At the RPBE on rescaled r2SCAN geometries level, a free-standing 0.63 nm thick (100) film of Mo [Im-3m] (4 atomic layers) (remark: functionals differ widely on its moments) shows an electronic density of states at the Fermi energy, N(E_F) of 1.50 states/(eV atom). At the DFT-r2SCAN level, an oxygen vacancy defect (VO) in tetragonal hafnium orthosilicate [No. 141] (net spin 0 μB at charge 0 and 1 μB at charge -1) (remark: one charge is never the lowest (negative U); such energies were too low in their lab check) shows a vertical excitation energy from the defect level to the CBM, initial charge state -1 of 2.01 eV and a vertical emission energy for radiative capture of a hole by the defect in charge state -1 of 3.98 eV. At the DFT-PBEsol level, anatase-type TiO2 with Te occupying 1 of the Ti sites in 8 formula units (stress-free, space group Cm, the ideal anatase cell's axes a ≤ b, single domain at 0 K and fixed strain) (remark: the same calculation in r2SCAN+rVV10 missed its lab check; functionals disagree on whether it's polar; the cell is polar, so this may be a frozen ferroelectric's response; the gap is narrow, which makes responses unsure) shows an effective dielectric constant along the a axis over a ±1 MV/cm field range of 85.7, an a-axis polarisation induced by a field of 1 MV/cm of 7.50 μC cm⁻² and an ESD at 1 MV/cm along a of 3.71 J/cm³. At the ωB97X-D3(BJ) level, the transition state of the gas-phase ligand exchange Ru(C2H5)Cp(CO)2 + AlCl3 → Ru(C2H5)Cl(CO)2 + AlCpCl2 (singlet path, step 1 of 2) shows an aluminum–carbon distance for the bond that the reaction forms of 2.06 Å and an Al-C MBO (bond formed on reaction) of 0.71. At the DFT-r2SCAN level, hexagonal ruthenium metal [No. 194] (in shear on (11-22) along [11-2-3], other stresses relaxed) shows a bond length d of the most stretched Ru–Ru pair at a shear strain of 0% of 2.704 Å, a bond length d of the most stretched Ru–Ru pair at a shear strain of 1.4% of 2.722 Å, a bond length d of the most stretched Ru–Ru pair at a shear strain of 3.5% of 2.752 Å, a bond length d of the most stretched Ru–Ru pair at a shear strain of 7% of 2.806 Å, a bond length d of the most stretched Ru–Ru pair at a shear strain of 10.5% of 2.866 Å and a bond length d of the most stretched Ru–Ru pair at a shear strain of 14% of 2.933 Å. At the r2SCAN+rVV10 level, CHF3 adsorbed on hydroxylated anatase TiO2(001), with 4.7 terminal OH per nm² (coverage 0.78 per nm², intact) (remark: the real surface's reconstruction is left out) shows a smallest interatomic distance between non-bonded adsorbate F and surface Ti atoms of 3.17 Å, a largest change in C-F bond length on adsorption of 0.018 Å and a largest change in C-H bond length on adsorption of -0.002 Å. According to r2SCAN+rVV10, substitutional chlorine (ClTe) in trigonal tellurium [No. 152] has a no. of unpaired electrons for defect charge +1 of 0.0, a no. of unpaired electrons for defect charge 0 of 1, a no. of unpaired electrons for defect charge -1 of 0.0 and a Cl site-projected magnetic moment inside the PAW augmentation sphere, defect charge 0 of 0.04 μB. At the r2SCAN+rVV10 level, 4-layer WSe2 with AbA CaC AcA CbC stacking (sites lettered from the bottom, anions in capitals) shows an interlayer distance between the facing atomic planes of layers 1 and 2 from the bottom of 3.279 Å, an interlayer distance between the facing atomic planes of layers 2 and 3 from the bottom of 3.260 Å and an interlayer distance between the facing atomic planes of layers 3 and 4 from the bottom of 3.279 Å. According to a mean-field microkinetic model on rev-vdW-DF2 (worse than guessing on published processes), thermal atomic layer deposition of Rh on Rh(211) from Rh(CH2CHCH2)3 and HCOOH, with Rh(CH2CHCH2)3 dosed first (doses: 10 Pa for 2 s then 100 Pa for 10 s, with 5 s purges) (remark: this model missed its lab check; every site acts as a step edge in the model; the precursor already loosens a ligand as it lands; the model has no sink for the precursor's carbon, so any that stays limits growth; self-limited growth, with solid C favoured) has a net number of Rh atoms deposited per unit area per cycle at 300 °C of 1.9 atoms/nm². According to rev-vdW-DF2, adsorbed H2 on Si-terminated tetragonal MoSi2(112) has a d_H–H of the adsorbed species of 0.75 Å. According to HSE06 ΔSCF on r2SCAN+rVV10 geometries, a C atom (in C12H33HfN4; bonded to 3 H and N; one of 4 alike) of reacted Hf(NEtMe)4 (turned into C12H33HfN4 (with H from the slab, on O)) on Si(100)-(2×1):H,OH with one of each on every dimer and all OH along the same edge of the row (coverage 0.42 per nm²) (remark: not checked against measurements; other products may be lower) has an E_B(C 1s) − E_B(C 1s of C bonded to 3 H and one N in gaseous TEMAH) of -1.26 eV. At the transition-state theory on optB88-vdW//r2SCAN+rVV10 level, the reaction O-H* + MoOCl4 → O-MoOCl3* + HCl at a full inhibitor layer of bis(dimethylamino)dimethylsilane (bound by SiMe2(NMe2)2 + H* → SiC4H12N* + C2H7N; 1.8 per nm²) on amorphous Al2O3 with 7.2 OH per nm² (1.11 nm² cell, gas at 10 Pa) (remark: not checked against measurements; from a constrained structure, not a true saddle; one patch of a glass that a learned potential made; the products lie above the transition state; the slab has a lower form; with estimated vibrations) shows a log10(r_net / s⁻¹) per site at 250 °C, competing reactions neglected of 4.2, a log10(r_net / s⁻¹) per site at 400 °C, competing reactions neglected of 4.0 and a log10(r_net / s⁻¹) per site at 550 °C, competing reactions neglected of 3.8. According to r2SCAN+rVV10, the reaction Si-C + H2 → Si-H + H-C of one molecule with one Si-C bond in amorphous Si42C10O64 cell representing H-free SiOC with 9 at.% C (at one 1.89 Å bond picked as typical, with the attacked Si bonded to 3 O and 1 C, and the leaving C to 4 Si at angles of 107°, 114° and 117° to the bond) (remark: this method missed its lab check on reaction energies; the glass is a bond-switching model) has an energy change on reaction, starting from the free gas and the gas-free glass (negative when favoured) of 1.54 eV. At the r2SCAN+rVV10 level, polar orthorhombic HfO2 (space group 29) with a cation-site Ce fraction of 37.5% (stress-free, one quasi-random Hf20Ce12O64 cell, single domain, axis 1 the long one and 3 along the polarization as counted from fluorite) (remark: not checked against measurements; the polar phase is strongly distorted) shows a piezoelectric stress coefficient e31 of 2.86 C/m2, a piezoelectric stress coefficient e32 of 1.69 C/m2, a piezoelectric stress coefficient e15 of 0.11 C/m2 and a piezoelectric stress coefficient e24 of 0.78 C/m2. At the DFT-r2SCAN level, rhombohedral In3Te4 [No. 166] (r2SCAN structure) (remark: without dispersion, so weakly bound layers or chains may lie too far apart) shows a ballistic-limit conductance per cross-sectional area, current crossing the (0001) plane of 0.0713 ×10¹⁵ S/m², a ballistic-limit conductance per cross-sectional area, current crossing the (10-10) plane of 0.216 ×10¹⁵ S/m², a ballistic-limit conductance per cross-sectional area, current crossing the (11-20) plane of 0.214 ×10¹⁵ S/m² and a ballistic-limit conductance per cross-sectional area, current crossing the (10-11) plane of 0.215 ×10¹⁵ S/m². According to scalar-relativistic ωB97M-V, the isolated neutral Re–Bi diatomic system (lowest electronic state found, relative to the separate atoms) (remark: not checked against measurements) has an interaction energy ΔE_int at 1 Å of 368.0 eV and an interaction energy ΔE_int at 1.1 Å of 237.3 eV. At the r2SCAN+rVV10 level, an isolated slab with 8 metal-atom layers built from bulk ferroelectric Pca21 Hf0.5Zr0.5O2 in the (011) orientation (polar axis c, Hf and Zr in alternate planes, with 1 × (Cl⁻ added on the positive face and H⁺ added on the negative face) per 37 Å² cell) (remark: not checked against measurements; sensitive to the arrangement of H; the k-mesh can miss a band edge) shows an electron affinity from the bulk CBM at the positive polar surface of 4.22 eV and an E_vac − E_CBM(bulk) at the negative polar face of 1.57 eV. At the harmonic transition-state theory on optB88-vdW//rev-vdW-DF2 level, Mo(NH3)Cl* rearrangement to Mo(HCl)(NH2)* over Mo/N-terminated β-Mo2N(001) (remark: the same calculation in rev-vdW-DF2 missed its lab check on barriers; only an estimate, as no saddle converged) shows a log10 of the rate constant of the forward reaction in s⁻¹ at 200 °C of -6.5, a log10 of the rate constant of the forward reaction in s⁻¹ at 300 °C of -3.0, a log10 of the rate constant of the forward reaction in s⁻¹ at 400 °C of -0.5 and a log10 k_r (s⁻¹) for the reverse reaction at 300 °C of 10.3. At the rev-vdW-DF2 level, the band of the antisymmetric C-H stretch of CH3 bonded to Si (6 modes per cell) at the reacting site after the step O-H* + SiMe3(NMe2) → O-SiMe3* + HNMe2 on hydroxylated wurtzite ZnO(0001) (5.6 bridging OH/nm²) (1.1 nm² cell) (remark: such values missed their lab check in r2SCAN+rVV10; the slab has an unscreened polarization field; the product may have lower forms) shows an intensity-weighted average harmonic wavenumber of 2993 cm-1. According to PBE0-D3(BJ)//ωB97X-D3(BJ), the gas-phase dissociation InCl2(NMe2) → InCl(NMe2) + Cl (remark: not checked against measurements) has a D_0 of 3.60 eV. At the B3LYP-D4/C-PCM level, the eighth transition state in the aqueous cleavage of the Si-N bond of Si(NH2)F2-NHSiH3 (a cluster model of silicon nitride) by water (helped by H3PO4) (3 further explicit waters, etchant at 1 mol/L, associative path; at this point: Si-N breaks) shows a silicon–nitrogen separation along the bond to the leaving group of 3.287 Å and a magnitude of the imaginary vibrational frequency of 69 cm-1. According to r2SCAN+rVV10 with HSE06 band edges + a hydrogenic model with r2SCAN's band mass, phosphorus in an interstitial position (P_{i}) in α-stannous oxide (remark: an unsure finite-size correction; a lower state may be missing; this method missed its lab check) has a (0/−) level relative to the valence band maximum of 0.11 eV and a (0/−) level's depth below the conduction band minimum of 0.16 eV. At the ωB97M-V//PBE0-D3(BJ) level, gaseous AgH shows a spin multiplicity 2S+1 of the electronic ground state of 1. According to RPBE//rev-vdW-DF2, loss of one Cl atom from adsorbed Ti(CH3)Cl to the surface, forming Ti(CH3)* and Cl*, on Al-terminated Al3Ti(110) (remark: this method puts whole depositions too far uphill) has a reaction energy with each species adsorbed separately of 0.80 eV. At the DFT-r2SCAN level, an O atom (bonded to 3 Ga at 1.80 to 1.91 Å) in amorphous Ga2O3 (defect-free, quenched sample 4) (remark: such values missed their lab check; a learned potential made the glass) shows a ¹⁷O QCC (C_Q) of 5.13 MHz and a η (EFG) of 0.43. At the optB88-vdW//rev-vdW-DF2 level, the elementary step acac* → CH3C(O)CHC(CH2)O* + H* on CoSi(100) terminated by both Co and Si (acac: acetylacetonate) (remark: not checked against measurements) shows a reaction energy with each species adsorbed separately of 0.09 eV. At the DFT (LDA) level, Pca2₁ Hf0.5Zr0.5O2 with Al on 6.25% and Ta on 6.25% of the cation sites (stress-free, one quasi-random Hf14Zr14Al2Ta2O64 cell) (remark: not checked against measurements) shows a Hill-averaged bulk modulus of 219 GPa and a Hill-averaged shear modulus of 108 GPa. According to HSE06 on r2SCAN+rVV10 geometries, an unsupported (-111) nanosheet comprising 3 cationic layers of m-HfO2 (P21/c) (with 4 × (O replaced by 2 F) on each face per 44 Å² cell) (remark: this method missed its lab check; the k-mesh can miss a band edge) has a depth of the bulk valence band maximum below the average of the two surface vacuum levels of 10.75 eV. At the PBEsol (partly with r2SCAN force constants) + T-matrix and Boltzmann transport level, substitutional erbium on the zinc site (ErZn) in rhombohedral indium gallium zinc oxide [No. 160] (ordered model, charge +1, no free-carrier scattering, averaged over directions) (remark: the same calculation in r2SCAN missed its lab check on dopants that give free carriers; the defect's scattering is probably a little low; the real, disordered material conducts heat much less well) shows a defect concentration for a 10% reduction in lattice thermal conductivity at 300 K of 2.1e+19 per cm³ and a defect concentration for a 50% reduction in lattice thermal conductivity at 300 K of 5.6e+20 per cm³. According to DD-RSH-CAM, substitutional gold on the gallium site (AuGa) in zincblende gallium(III) arsenide [No. 216] (remark: this charge state isn't settled) has a r_min(Au–As), charge state q = +1 of 2.46 Å and an off-center displacement of Au (charge state +1) of 0.09 Å. At the rev-vdW-DF2 level, the reaction NH2* → NH* + H* on Si-terminated Mo3Si(110) (remark: not checked against measurements) shows a reaction energy with each species adsorbed separately of 0.40 eV. According to r2SCAN+rVV10, the etch step (*O)SiF3 + MeOH(g) → *OH + SiF3(OCH3)(g) (MeOH breaking the last Si-O back bond; once the site has reacted with 1 HF) on α-quartz SiO2(0001) with a geminal silanol density of 9.7 nm⁻² (1.44 nm² cell) (remark: this method missed its lab check on barriers) has an activation barrier relative to the adsorbed reactants of 1.23 eV, a ΔE_TS vs. isolated reactants of 0.54 eV, an activation energy of the reverse reaction starting from the adsorbed products of 0.63 eV and a ΔE_overall (maximum of later-state minus earlier-state energy, incl. desorption) of 1.23 eV.